First-principles data

With ωB97X-D3(BJ), we obtain for gaseous CF3COMe⁻ (doublet, anion of: 1,1,1-trifluoroacetone) a sum of Hirshfeld atomic charges in the CH3 group of -0.12 e, a least positive Hirshfeld partial charge on a single carbon atom bearing no hydrogen of -0.14 e, a highest Hirshfeld charge among C atoms not bonded to H of 0.14 e, a q_Hirshfeld(O) of -0.44 e, a least positive fluorine partial atomic charge (Hirshfeld) of -0.17 e and a highest Hirshfeld charge on any F atom of -0.12 e.

With ωB97X-D3(BJ), we obtain for gaseous SMe⁺ (triplet, cation of: methanethiyl radical) a sum of Hirshfeld atomic charges in the CH3 group of 0.35 e, a q_Hirshfeld(S) of 0.65 e, an unpaired spin population on the CH3 group from Hirshfeld analysis of 0.27 and a S Hirshfeld spin population of 1.73.

With ωB97X-D3(BJ), we obtain for gaseous OEt⁻ (singlet, anion of: ethoxyl radical) a sum of Hirshfeld atomic charges in the CH3 group of -0.19 e, a sum of Hirshfeld atomic charges in the CH2 group of -0.21 e and a q_Hirshfeld(O) of -0.60 e.

Calculations on gaseous EtOH⁺ (doublet, cation of: ethanol) with ωB97X-D3(BJ) yield a sum of Hirshfeld atomic charges in the CH3 group of 0.35 e, a sum of Hirshfeld atomic charges in the CH2 group of 0.36 e, a sum of Hirshfeld atomic charges in the OH group of 0.29 e, an unpaired spin population on the CH3 group from Hirshfeld analysis of 0.35, an unpaired spin population on the CH2 group from Hirshfeld analysis of 0.24 and an unpaired spin population on the OH group from Hirshfeld analysis of 0.41.

With ωB97X-D3(BJ), we obtain for gaseous C2H5Br⁺ (doublet, cation of: bromoethane) a sum of Hirshfeld atomic charges in the CH3 group of 0.19 e, a sum of Hirshfeld atomic charges in the CH2 group of 0.21 e, a q_Hirshfeld(Br) of 0.59 e, an unpaired spin population on the CH3 group from Hirshfeld analysis of 0.08, an unpaired spin population on the CH2 group from Hirshfeld analysis of 0.04 and a Br Hirshfeld spin population of 0.87.

With ωB97X-D3(BJ), we obtain for gaseous HCOOMe⁺ (doublet, cation of: methyl formate) a sum of Hirshfeld atomic charges in the CH3 group of 0.36 e, a least positive oxygen partial atomic charge (Hirshfeld) of -0.01 e, a highest Hirshfeld charge on any O atom of 0.14 e, a sum of Hirshfeld atomic charges in the CH group of 0.52 e, an unpaired spin population on the CH3 group from Hirshfeld analysis of 0.01 and a lowest Hirshfeld spin population on a single O atom of 0.03.

Calculations on gaseous EtCpH⁺ (doublet, cation of: 1-ethylcyclopentadiene) with ωB97X-D3(BJ) yield a sum of Hirshfeld atomic charges in the CH3 group of 0.09 e, a min. signed Hirshfeld charge on one CH2 unit of 0.13 e, a maximum Hirshfeld group charge q_max(CH2) of 0.17 e, a q_Hirshfeld of the C atom not bonded to H of 0.13 e, a min. signed Hirshfeld charge on one CH unit of 0.14 e and a maximum Hirshfeld group charge q_max(CH) of 0.21 e.

With ωB97X-D3(BJ), we obtain for gaseous C2H5I (name: iodoethane) a sum of Hirshfeld atomic charges in the CH3 group of 0.02 e, a sum of Hirshfeld atomic charges in the CH2 group of 0.02 e and a q_Hirshfeld(I) of -0.04 e.